α-quartz SiO2(0001) with 9.7 F per nm², after adsorbing 4.2 HF per nm², 1.44 nm² cell by r2SCAN+rVV10 (remark: a rebuilt layer, which a real surface needn't reach; from a provisional projection) => mean ICOHP for F-Si pairs where the added F binds to 1 Si -9.19 eV, mean ICOBI per F–Si bond, added F with 1 Si neighbours 0.68